Computed values

Crystal  Space group  Case  Theory  Remark  Result
B2 scandium antimonide  -  -  MS-PBEl  doubtful  mean Fermi velocity ⟨vF⟩ 3.252 10⁵ m/s
AgCd2InS4  I-42m  -  PBEsol  -  harmonic average of the effective mass of holes over crystal directions 0.248 m0; shear modulus (VRH average) 16.77 GPa; polycrystalline Young's modulus (Hill) 46.17 GPa; C11 74.75 GPa; C12 56.35 GPa
V3Fe4  I4/mmm  -2% biaxial strain in the (001) plane  PBEsol  doubtful  magnetic moment 0.84 μ_B/atom
triclinic C14H14NiO16  P-1, no. 2  -  vdW-DF  -  largest local spin magnetic moment μ_spin 1.638 μ_B